{"formula": "sillimanite (Al2SiO5)", "case": "(100) plane strained biaxially by +0.8%", "xc": "r²SCAN", "hole effective mass (harmonic mean over directions) [mₑ]": 2.462, "strain-induced change in total energy [meV atom⁻¹]": 1.240, "half-trace of the in-plane stress tensor (compression negative) [GPa]": 2.640}